Computed values

Formula  Space group  Case  Theory  Result  measured
B1 YN  -  -  optB86b-vdW  shear modulus (Hill average) 126.9 GPa; Young's modulus (Hill average) 304.0 GPa; elastic constant C11 342.5 GPa; elastic constant C12 80.44 GPa; elastic constant C44 124.2 GPa  -
GaAlPBi  Pmm2  on the lattice of GaAlPSb  PBEsol  shear modulus (Hill average) 28.63 GPa; Young's modulus (Hill average) 75.69 GPa; Poisson's ratio (Hill average) 0.322; longitudinal speed of sound in a polycrystal 4.356 km/s; transverse speed of sound in a polycrystal 2.233 km/s; elastic Debye temperature 256.9 K  -
tetragonal NbAs  I4₁md  lattice parameters set to NbP values  PBEsol  shear modulus (Hill average) 109.2 GPa; Young's modulus (Hill average) 288.5 GPa; elastic constant C11 416.3 GPa; elastic constant C12 243.3 GPa; elastic constant C13 201.8 GPa; elastic constant C33 323.3 GPa  -
Fe3Co3S8  R-3m  -  SevenNet-0 (machine-learned potential)  shear modulus (Hill average) 32.90 GPa; Young's modulus (Hill average) 90.66 GPa; elastic constant C11 156.9 GPa; elastic constant C12 96.02 GPa; elastic constant C13 109.3 GPa; elastic constant C33 176.0 GPa  -
orthorhombic In₃PAs₂  Imm2  -  PBEsol+D3(BJ)  shear modulus (Hill average) 28.26 GPa; Young's modulus (Hill average) 73.76 GPa; Poisson's ratio (Hill average) 0.305; Vickers hardness (empirical estimate) 4.268 GPa; longitudinal speed of sound in a polycrystal 4.318 km/s; transverse speed of sound in a polycrystal 2.288 km/s  -
CaSiO3  Pm-3m  on the lattice of PbSiO3  MACE-MPA-0 (machine-learned potential)  shear modulus (Hill average) 84.31 GPa; Young's modulus (Hill average) 198.3 GPa; elastic constant C11 143.5 GPa; elastic constant C12 81.24 GPa; elastic constant C44 159.9 GPa; Poisson's ratio (Hill average) 0.176  -
ScAlO3  R32  -  MACE-MPA-0 (machine-learned potential)  shear modulus (Hill average) 97.54 GPa; Young's modulus (Hill average) 249.9 GPa; elastic constant C11 350.8 GPa; elastic constant C12 144.8 GPa; elastic constant C13 108.8 GPa; elastic constant C33 297.8 GPa  ScAlO3 (perovskite, Pnma): shear modulus 140 GPa (isotropic aggregate)
trigonal InNaBr₄  P3m1  -  PBE+D3(BJ)  shear modulus (Hill average) 8.07 GPa; Young's modulus (Hill average) 21.99 GPa; elastic constant C11 36.97 GPa; elastic constant C12 18.40 GPa; elastic constant C13 22.36 GPa; elastic constant C33 40.45 GPa  -